DFT results

* isolated neutral P–Zr atom pair, spin treatment: unrestricted, state: lowest found: scalar-relativistic PBE0 (remark: unlike r2SCAN's) net number of unpaired spins (1 Å apart) 1, net number of unpaired spins (1.5 Å apart) 1
* CH$_2$C(C)O + O → CHC(C)O + OH reaction with all species adsorbed on Mo(110): rev-vdW-DF2 (remark: not checked against measurements) reaction energy (each species adsorbed separately) 1.21 eV